Simulation summary

Formula & Space group & Method & 5d-projected local density of states at the Fermi level per eV per lanthanum atom & 4f-projected local density of states at the Fermi level per eV per lanthanum atom & 4d-projected local density of states at the Fermi level per eV per rhodium atom & 4s-projected local density of states at the Fermi level per eV per germanium atom & 4p-projected local density of states at the Fermi level per eV per germanium atom & 2p-projected local density of states at the Fermi level per eV per oxygen atom \\
\hline
LaRhGeO & P4/nmm, No. 129 & r2SCAN & 0.12 & 0.032 & 0.35 & 0.045 & 0.37 & 0.041 \\